Simulation summary

[r2SCAN+rVV10] film of Fd-3m ScNi2(110) on Cmc21 Sr2Nb2O7(010): minimum interfacial distance = 2.04 Å, interfacial dipole shift = 0.10 eV
[r2SCAN+rVV10] film of Pnnm NiSb2(101) on P213 CoSi(100): ideal work of separation = 2.06 J/m², minimum interfacial distance = 2.38 Å, work function of NiSb2 minus that of CoSi = 0.11 eV
[r2SCAN+rVV10] film of I4/m Ti5Te4(110) on R-3m Bi2Se3(0001) (remark: this method failed a lab check: work of separation): ideal work of separation = 0.49 J/m²
[r2SCAN+rVV10] film of Fd-3m MgAl2O4(100) on Fm-3m Pd(100) (remark: this method missed its lab check): bulk static εr of the film material along the surface normal = 7.88, ion-clamped dielectric constant of the film's bulk crystal perpendicular to the film plane = 2.94